DFT results

formula, symmetry, system, theory, net Bader charge of potassium [e], K magnetic moment [μ_B], defect relaxation volume [Å3], nearest K–Ni separation [Å], nearest K–Si separation [Å]
NiSi2, "Fm-3m, no. 225", K atom occupying a Si lattice site, r²SCAN, 0.54, 0, 15.9, 2.55, 2.81